## β-SiC, boron-phosphorus pair (BC–PSi), 3C polytype, charge +1, spin 1/2, about Cs symmetry, nucleus: C with 4 Si at 1.89 Å, 6.16 Å from the atom with the most spin, mean of 2 alike
r2SCAN on HSE06 geometries results
remark: probably depends on the cell's size
local spin population from Voronoi analysis: 0.022 electrons